Calculated properties

PET-OMAD-S (machine-learned potential) predicts that the V-W compound V₃W (space group #225) has a volume per atom of 13.6 Å3/atom. DFT (LDA) predicts that CaZn2As2 (space group P-3m1) has a me* of 0.22 m₀.